Within r²SCAN+rVV10, ordered Ta0.5Nb0.5Te2 in P1, No. 1 is found to have an average Bader volume of Ta of 16.1 Å³, an average Bader volume of Nb of 15.3 Å³ and an average Bader volume of Te of 32.1 Å³.

AsCTiV in P63mc, No. 186 was studied in r2SCAN meta-GGA, where its average Bader volume of Ti equals 8.9 Å³, its average Bader volume of V equals 8.8 Å³, its average Bader volume of C equals 12.4 Å³ and its average Bader volume of As equals 19.8 Å³.

Within r2SCAN meta-GGA, Fe2MnGa in F-43m is found to have an average Bader volume of Fe of 12.4 Å³, an average Bader volume of Mn of 11.6 Å³ and an average Bader volume of Ga of 13.7 Å³.

Within r2SCAN meta-GGA, BaSnSr in Pnma, No. 62 is found to have an average Bader volume of Ba of 33.0 Å³, an average Bader volume of Sr of 25.9 Å³ and an average Bader volume of Sn of 64.5 Å³.

Ca2Ag3InGe4 in P-4m2 was studied in r2SCAN meta-GGA, where its average Bader volume of Ca equals 15.0 Å³, its average Bader volume of Ag equals 22.4 Å³, its average Bader volume of In equals 21.3 Å³ and its average Bader volume of Ge equals 23.5 Å³.

Ni7V6 in R-3m, No. 166 was studied in r2SCAN meta-GGA, where its average Bader volume of V equals 11.1 Å³ and its average Bader volume of Ni equals 12.4 Å³.

BrPRa2 in R-3m, No. 166 was studied in r²SCAN+rVV10, where its average Bader volume of Ra equals 35.1 Å³, its average Bader volume of P equals 45.4 Å³ and its average Bader volume of Br equals 45.6 Å³.

CaGa3Rh2 in Cmcm, No. 63 was studied in r2SCAN meta-GGA, where its average Bader volume of Ca equals 14.7 Å³, its average Bader volume of Rh equals 20.7 Å³ and its average Bader volume of Ga equals 16.9 Å³.

AlIrMg2 in P63/mmc, No. 194 was studied in r2SCAN meta-GGA, where its average Bader volume of Mg equals 6.4 Å³, its average Bader volume of Ir equals 46.9 Å³ and its average Bader volume of Al equals 10.0 Å³.

BaGaNi2 in P63/mmc, No. 194 was studied in r2SCAN meta-GGA, where its average Bader volume of Ba equals 29.0 Å³, its average Bader volume of Ni equals 17.3 Å³ and its average Bader volume of Ga equals 19.6 Å³.

O3SnTi in I4/m, No. 87 was studied in r²SCAN+rVV10, where its average Bader volume of Ti equals 7.0 Å³, its average Bader volume of Sn equals 23.5 Å³ and its average Bader volume of O equals 13.1 Å³.

Within r²SCAN+rVV10, C2H6K3O8P in P-1, No. 2 is found to have an average Bader volume of K of 19.1 Å³, an average Bader volume of H of 3.5 Å³, an average Bader volume of C of 6.3 Å³, an average Bader volume of P of 2.9 Å³ and an average Bader volume of O of 17.6 Å³.

Within r2SCAN meta-GGA, Li2CdSnS4 in Pmn21 is found to have an average Bader volume of Li of 3.7 Å³, an average Bader volume of Cd of 20.5 Å³, an average Bader volume of Sn of 18.4 Å³ and an average Bader volume of S of 34.1 Å³.

Sc3ZrNi4 in R-3m was studied in r2SCAN meta-GGA, where its average Bader volume of Sc equals 10.9 Å³, its average Bader volume of Zr equals 14.3 Å³ and its average Bader volume of Ni equals 19.9 Å³.

Within r²SCAN+U, LuFe2O4 in Pm is found to have an average Bader volume of Lu of 11.6 Å³, an average Bader volume of Fe of 8.5 Å³ and an average Bader volume of O of 12.4 Å³.

Within r2SCAN meta-GGA, IrSi2Zr in Cmcm, No. 63 is found to have an average Bader volume of Zr of 14.2 Å³, an average Bader volume of Ir of 25.2 Å³ and an average Bader volume of Si of 12.6 Å³.